First-principles data

Calculations on solid Zr(C4H9Se)2(C5H5)2 (C4H9Se has SMILES CC(C)(C)[Se-]) (molecular crystal, space group P41212, 4 formula units per primitive cell) with rev-vdW-DF2 (remark: this method missed its lab check on differences between like compounds; this functional's sublimation energies depend on the pseudopotentials) yield a static sublimation energy (no vibrations) of 141.9 kJ/mol, a sublimation enthalpy at 298 K of 136.4 kJ/mol, an energy to separate the crystal into unrelaxed molecules of 152.3 kJ/mol and an energy change of a free molecule on relaxing from its shape in the crystal of -10.4 kJ/mol.
Calculations on the sublimation Zr2(NMe2)8(s) → Zr2(NMe2)8(g) (molecular crystal, sp. gr. C2/c, Z(primitive) = 2, assumed isotypic with the Hf analogue) with r²SCAN+rVV10//rev-vdW-DF2 (remark: the same calculation in rev-vdW-DF2 missed its lab check on differences between like compounds) yield a static sublimation energy (no vibrations) of 153.8 kJ/mol and a sublimation enthalpy at 298 K of 150.9 kJ/mol.